formula	case	theory	remark	result
Mg_Ni substitutional defect in amorphous Ni50Zr50	avg. over sites	DFT-r2SCAN	this method missed its lab check; a learned potential made the glass; only 1 site gave a value; sites were chosen for an easy hop of the host's atom	ΔQ relative to Ni self-diffusion (ΔEm − Eb, vacancy mechanism, Eb > 0 for attraction) -0.61 eV
4H-SiC	vanadium dopant on a silicon site adjacent to a silicon monovacancy, h and k Si sites, moment 0 μB for q = +1 and 1 μB for q = 0, metastable structure for q = +1	HISS	the same atoms are lower as another defect; the spin is unsure; may be a broken-symmetry spin state; a lower electronic state was found; such values missed their lab check	reorganisation energy λ for q = +1, starting at the q = 0 equilibrium geometry 0.33 eV; S (q = +1, from the q = 0 geometry) 4.8; 1D effective phonon energy ħΩ, charge +1, +1/0 CCD 59 meV; reorganisation energy λ for q = 0, starting at the q = +1 equilibrium geometry 0.38 eV; S (q = 0, from the q = +1 geometry) 5.4; 1D effective phonon energy ħΩ, charge 0, +1/0 CCD 63 meV
aqueous oxidation of the Si-H bond of Si(CH3)3-H (a cluster model of hydrogen-rich SiC or SiCO) by HO2⁻	stepwise oxidation mechanism, 3 additional explicit waters, etchant concentration 1 mol/L	ωB97M-V/SMD//B3LYP-D4	this method missed its lab check	electronic energy of the pre-reaction complex with respect to the separated reactants -22.0 kJ/mol; electronic energy of the first transition state (Si–O bond formation with hydrogen transfer) with respect to the isolated reactants 49.5 kJ/mol; electronic energy of the first intermediate (adduct) relative to the separated reactants 31.0 kJ/mol; TS2 electronic energy (Si-H bond breaks, vs. free reactants) 44.0 kJ/mol; electronic energy ΔE of intermediate 2 (after bond scission, with a new group bound to the centre) referenced to the free reactants -10.7 kJ/mol; electronic energy of the third transition state relative to the separated reactants (H-O forms and O-O breaks) 72.7 kJ/mol
gas-phase ion-pair formation e⁻ + Ru(vtms)(CO)3 → Ru(vtms)(CO)2⁻ + CO⁺ + e⁻	vtms: vinyltrimethylsilane	ωB97M-V//ωB97X-D3(BJ)	not checked against measurements	thermodynamic energy threshold E_thr at 0 K 14.05 eV
outward diffusion of O at the Ni-terminated δ-Ni2Si(100) surface	b < a < c convention, O at 1.9 atoms/nm², hopping from its ground-state site 2.15 to 4.3 Å deep to that within 2.15 Å	r2SCAN+rVV10 on rescaled rev-vdW-DF2 geometries	not checked against measurements; a lower route may have been missed; not the effective barrier, as the route passes a lower minimum that would trap the atom	transition-state energy relative to the initial state, excluding zero-point energy 1.27 eV
amorphous In-Ga-Zn-O (In:Ga:Zn = 1:3:2)	In atom (with a share of the trapped electrons; neighbours O at 2.08, 2.16, 2.24 and 2.33 Å; nearest metal In at 2.91 Å; 1.9 Å from the defect) at an O vacancy with one H 2.5 Å away (charge -1; as H on metal; the missing O was bonded to 2 In, 1 Ga and 1 Zn; the metals nearest to the vacant site are In at 1.8 Å, In at 1.9 Å, Ga at 2.3 Å, Zn at 2.5 Å and Zn at 3.7 Å)	HSE06 ΔSCF on r2SCAN geometries	not checked against measurements; a learned potential made the glass; metals trap two of the electrons, and in HSE06 such forms are almost never as stable as charge +1; without the cell's charged background, about 0.2 eV higher per unit of positive charge	In 3d BE shift vs. mean In BE of the defect-free film -0.40 eV
wurtzite ZnS with Ca on 8.33% of the cation sites	stress-free, one quasi-random Zn44Ca4S48 cell	r2SCAN+rVV10	not checked against measurements	a lattice parameter 3.856 Å; c-axis lattice parameter 6.249 Å
bare Ru(0001)	O atom (bonded to C and Si) of intact adsorbed (3-aminopropyl)triethoxysilane, coverage 0.63 per nm²	r2SCAN+rVV10	-	O-C bond distance 1.43 Å; O-Si bond distance 1.63 Å; vertical offset Δz from the highest non-H atom of the pre-adsorption surface 4.6 Å
AlN(10-10) with 1 ML NH2 atop surface Al and 1 ML H atop surface N (one per site)	band of the N-H stretch of hydrogen-bonded NH bonded to Al and Hf (one mode per cell) at the reacting site after the step N-H* + HfCl4 → N-HfCl3* + HCl, computational cell 0.9 nm² in area	HSE06-D3(BJ)	not checked against measurements; this method's intensities are noisy here, and weak ones by twofold or more; the product may have lower forms	integrated IR absorption intensity per cell, polarised along the surface normal 10 km/mol
an N dangling bond (backed by two Ga and one Al) with added F near the interface of Si3N4 on the polar faces of Al0.25Ga0.75N	1.1 Å into the Al0.25Ga0.75N from interface 2, the N face, (000-1), of Al0.25Ga0.75N against Si3N4	DFT-HSE06	one site in one model	integrated spin density in charge state 0 0.00 μ_B; nearest-neighbor distance of the F atom, to N, charge state 0 1.439 Å; IAO charge of the F atom, charge state 0 -0.23 e
an antiparallel bilayer of MgBr2 on HfSe2 sliding from AbC AcB to AbC BaC stacking	sites lettered from the bottom, anions in capitals, strained to a common lattice	rev-vdW-DF2	not checked against measurements; sensitive to the choice of valence shells	binding energy between the layers in the AbC AcB stacking 15.26 meV Å⁻²; sliding barrier per cell (AbC AcB start) 15.91 meV per unit cell; sliding energy barrier per unit area, starting from AbC AcB stacking 1.293 meV Å⁻²; sliding barrier per cell (AbC BaC start) 7.86 meV per unit cell; peak sliding shear stress from the AbC AcB stacking configuration 275 MPa
amorphous In-Ga-Zn oxide (In:Ga:Zn = 2:1:2)	O atom (bonded to 1 In and 3 Zn at 1.91 to 2.32 Å), defect-free, quenched sample 7	DFT-r2SCAN	such values missed their lab check; a learned potential made the glass	¹⁷O C_Q 1.02 MHz; η (EFG) 0.19
zinc blende ZnS doped with 33.3% Cd on the cation sites	fully relaxed, single Zn32Cd16S48 SQS	DFT-r2SCAN	not checked against measurements	a lattice parameter 5.548 Å
(111) surface of palladium carrying 1.0 Cl per nm² on the terrace	etch step *PdCl + *Cl → PdCl2(g) (the Pd is an adatom, and takes Cl from the terrace), periodic surface cell, 1.05 nm² in area	rev-vdW-DF2//r2SCAN+rVV10	not checked against measurements; its electronic state is in doubt; the open-shell product is less sure	energy change of reaction through to fully separated products 3.51 eV; product desorption energy 3.80 eV
otherwise bare Si(001)-2×1	band of the antisymmetric Ge-Si stretch of SiH bonded to two Ge and Si (mixed with the motion of the slab's own bonds; one mode per cell) at the reacting site after the step SiH2* → SiH* + H* (bridging neighbouring atoms of two dimers in one row (Ge and Ge)), computational cell 2.4 nm² in area	DFT-PBEsol	not checked against measurements; the product may have lower forms	integrated IR absorption intensity per cell, polarised along the surface normal 0.1 km/mol
2H-MoS2 (space group P63/mmc) with Zr replacing 2% of the Mo atoms (3.7×10²⁰ cm⁻³)	bulk layered material, ordered neutral dopants, lattice constants fixed at pristine r2SCAN+rVV10 values, SOC neglected	LAK on r2SCAN+rVV10 geometries	not checked against measurements; its carriers just fill a band of the ordered array, and might be free in a random alloy	doping-induced valence band edge shift (aligned at the host cores) 0.089 eV; VBM spectral weight 86 %; percentage contribution of zirconium to the valence band maximum (VBM) 2.6 %; CBM shift upon doping, with host-core alignment 0.023 eV; CBM spectral weight 97 %; Zr character of the CBM 0.1 %